Computed values

Q: What does r2SCAN+U give for lutetium chromite (LuCrO3) (space group #62)?
A: The average Lu Bader charge is 2.21 e, the average Cr Bader charge is 1.85 e and the average O Bader charge is -1.35 e.

Q: What does r2SCAN give for Pd3Sb2Y (space group #12)?
A: The average Y Bader charge is 1.77 e, the average Pd Bader charge is -0.53 e and the average Sb Bader charge is -0.09 e.

Q: What does r2SCAN give for AlHf6Sn2 (space group #189)?
A: The average Hf Bader charge is 0.88 e, the average Al Bader charge is -1.67 e and the average Sn Bader charge is -1.82 e.

Q: What does r2SCAN give for CdNa4Se6Si2 (space group #5)?
A: The average Na Bader charge is 0.86 e, the average Cd Bader charge is 0.92 e, the average Si Bader charge is 1.69 e and the average Se Bader charge is -1.29 e.

Q: What does r2SCAN+rVV10 give for C7H3CdNO4 (space group #14)?
A: The average Cd Bader charge is 1.41 e, the average C Bader charge is 0.66 e, the average O Bader charge is -1.25 e, the average N Bader charge is -1.31 e and the average H Bader charge is 0.10 e.

Q: What does r2SCAN give for La4C7 (space group P21/c)?
A: The average La Bader charge is 1.77 e and the average C Bader charge is -1.01 e.

Task: estimate the r2SCAN result for Fe7Ge6Sc4 (space group #229).
Answer: average Sc Bader charge 1.54 e, average Fe Bader charge -0.20 e and average Ge Bader charge -0.79 e

Task: estimate the r2SCAN result for YNbRh2Bi2 (space group Pmn21).
Answer: average Y Bader charge 1.65 e, average Nb Bader charge 1.30 e, average Rh Bader charge -1.17 e and average Bi Bader charge -0.31 e

Q: What does r2SCAN give for MnRuZr2 (space group #123)?
A: The average Zr Bader charge is 1.25 e, the average Mn Bader charge is -0.69 e and the average Ru Bader charge is -1.81 e.

Task: estimate the r2SCAN+rVV10 result for KHgIBr2 (space group P21/m).
Answer: average K Bader charge 0.85 e, average Hg Bader charge 0.63 e, average I Bader charge -0.39 e and average Br Bader charge -0.55 e

Q: What does r2SCAN give for Al3MnRh4 (space group #139)?
A: The average Mn Bader charge is 0.85 e, the average Rh Bader charge is -1.73 e and the average Al Bader charge is 2.03 e.

Q: What does r2SCAN+rVV10 give for NpPd2Rb2Te4 (space group #12)?
A: The average Rb Bader charge is 0.77 e, the average Pd Bader charge is -0.20 e, the average Np Bader charge is 1.63 e and the average Te Bader charge is -0.69 e.

Q: What does r2SCAN+rVV10 give for AgSb5 (space group Cmmm)?
A: The average Ag Bader charge is -0.02 e and the average Sb Bader charge is 0.00 e.

Task: estimate the r2SCAN result for In2NbTi3 (space group #65).
Answer: average Ti Bader charge 0.91 e, average Nb Bader charge -0.75 e and average In Bader charge -0.99 e

Task: estimate the r2SCAN result for AgCaMg (space group #62).
Answer: average Ca Bader charge 1.34 e, average Mg Bader charge 1.14 e and average Ag Bader charge -2.48 e

Task: estimate the r2SCAN result for Co2Si2Th (space group #139).
Answer: average Th Bader charge 1.83 e, average Co Bader charge -0.58 e and average Si Bader charge -0.34 e

Task: estimate the r2SCAN result for MnFe2Ir (space group P4/mmm).
Answer: average Mn Bader charge 0.70 e, average Fe Bader charge 0.30 e and average Ir Bader charge -1.29 e

Task: estimate the r2SCAN+rVV10 result for BaLaNi2Sb2 (space group #164).
Answer: average Ba Bader charge 1.26 e, average La Bader charge 1.56 e, average Ni Bader charge -0.49 e and average Sb Bader charge -0.92 e

Q: What does r2SCAN give for MgNY2Zr (space group #123)?
A: The average Y Bader charge is 1.24 e, the average Mg Bader charge is 0.12 e, the average Zr Bader charge is -0.52 e and the average N Bader charge is -2.09 e.

Q: What does r2SCAN give for Y6SnSi2 (space group Immm)?
A: The average Y Bader charge is 1.09 e, the average Sn Bader charge is -2.49 e and the average Si Bader charge is -2.03 e.

Task: estimate the r2SCAN result for In8Ni7Pr4 (space group #65).
Answer: average Pr Bader charge 1.44 e, average Ni Bader charge -0.62 e and average In Bader charge -0.18 e

Q: What does r2SCAN give for Ca2Ni4GeSb3 (space group P-4m2)?
A: The average Ca Bader charge is 1.41 e, the average Ni Bader charge is -0.38 e, the average Ge Bader charge is -0.22 e and the average Sb Bader charge is -0.35 e.

Q: What does r2SCAN give for Ca4N8Nb3Zr (space group #166)?
A: The average Ca Bader charge is 1.39 e, the average Zr Bader charge is 2.24 e, the average Nb Bader charge is 2.18 e and the average N Bader charge is -1.79 e.

Q: What does r2SCAN give for CCuHf3 (space group #63)?
A: The average Hf Bader charge is 1.38 e, the average Cu Bader charge is -1.81 e and the average C Bader charge is -2.32 e.